Ag impurity at the hcp Ru (10-11)[1-210] symmetric tilt GB, occupying Ru lattice sites, 1.52 solutes per nm² | r2SCAN | nearest-neighbour Ag–Ru spacing (minimum): 2.65 Å | Bader charge on the silver solute: -0.09 e | expansion normal to the boundary relative to the clean boundary: 0.03 Å